Computed values

[Sc(C6H4O2)(H2O)4]+ (solvent: water), octahedral, singlet, ligand bound by 2 phenolic O; ligand, in any protonation state: catecholate by ωB97M-V/SMD//B3LYP-D4 with no outer waters → IAO charge on Sc 1.46 e, ligand IAO charge, catecholate -1.21 e, mean IAO charge of the aqua ligands 0.19 e, highest IAO charge on any H atom 0.444 e